Calculated properties

## H interstitial in amorphous Ga-Zn-O (Ga:Zn = 1:5), 150-atom sample no. 2
r2SCAN + transition-state theory results
remark: a learned potential made the glass; not checked against measurements
kinetic isotope effect for diffusion, DH/DD, at 100 °C: 2.9
kinetic isotope effect for diffusion, DH/DD, at 200 °C: 2.2

## interstitial H in amorphous In-Zn oxide (In:Zn = 2:1), 168-atom sample no. 7
r2SCAN + transition-state theory results
remark: a learned potential made the glass; not checked against measurements
kinetic isotope effect for diffusion, DH/DD, at 200 °C: 1.9
kinetic isotope effect for diffusion, DH/DD, at 300 °C: 1.7
kinetic isotope effect for diffusion, DH/DD, at 400 °C: 1.6